First-principles data

hexagonal RhAl3 (P63/mmc, no. 194) / PET-MAD-S 1.6 (machine-learned potential) / bulk modulus 131 GPa
triclinic AuTeH (P-1, no. 2), neutral Te vacancy, 36-atom host supercell / DFT (LDA) / density of states within about 0.4 eV of the Fermi level 0.154 states/eV per atom
LiLa2FeO6 (R-3), Ba substituting for La, 1 in 8 / DFT-HSE06 (remark: not the ground state) / theoretical widest gap near the Fermi level 2.176 eV / theoretical gap between filled and empty levels 0.000 eV / net spin moment of the cell 13 μB / largest spin moment on one atom 2.750 μB
tetragonal Rh4PtGa5(110) surface (P4/mmm, no. 123), 8.3 Å thick / DFT-HSE06 (remark: doubtful: it includes the strain energy of another functional's geometry) / surface energy 1.43 J/m2
In6Al7 (R-3m) / PET-MAD-S 1.6 (machine-learned potential) / shear modulus (Hill average) 10.01 GPa / Young's modulus (Hill average) 28.37 GPa / elastic constant C11 76.42 GPa / elastic constant C12 54.69 GPa / elastic constant C13 44.72 GPa / elastic constant C33 73.55 GPa
monoclinic Hf6B3N2 (C2/m, no. 12) / PET-OMat-S (machine-learned potential) / shear modulus (Hill average) 114.5 GPa / Young's modulus (Hill average) 283.6 GPa / highest zone-centre vibration of the computed cell 656.7 cm⁻¹ / Poisson's ratio (Hill average) 0.238 / longitudinal speed of sound in a polycrystal 5.274 km/s / transverse speed of sound in a polycrystal 3.091 km/s
tetragonal Li2CN2(100) surface (I4/mmm, no. 139), 3.7 Å thick / PBE0@PBE / ionization potential 6.08 eV
trigonal PdPtSb2 (P-3m1, no. 164), neutral Pd-on-Sb antisite, 36-atom host supercell / DFT-PBEsol / density of states within about 0.4 eV of the Fermi level 0.503 states/eV per atom
tetragonal CaNiSi3 (I4mm, no. 107), neutral Ni-on-Ca antisite, 25-atom host supercell / DFT-PBEsol / density of states within about 0.4 eV of the Fermi level 0.335 states/eV per atom
triclinic In5AlNP5 (P1, no. 1), C at the N position, 1 in every 4 substituted / DFT-PBEsol / substitution energy 2.21 eV
trirutile Ta2VO6, Zr at the Ta position, 1 in every 8 substituted / r2SCAN+D3(BJ) (remark: not the ground state) / net spin moment of the cell 11 μB / largest spin moment on one atom 2.077 μB
In3AlP2Sb2 (Amm2), neutral P-on-Sb antisite (next to 2 Al and 2 In), 32-atom cell, from the pure elements / AM05 (remark: doubtful: it includes the strain energy of another functional's geometry) / formation energy -0.24 eV